Calculated properties

## LuNi₄B (P6/mmm)
TASK results
remark: not checked against measurements
ρλ along the a axis at constant λ: 22.5 ×10⁻¹⁶ Ω m²
ρλ along the c axis at constant λ: 8.79 ×10⁻¹⁶ Ω m²
directionally averaged resistivity–mean free path product, constant-λ approximation: 14.8 ×10⁻¹⁶ Ω m²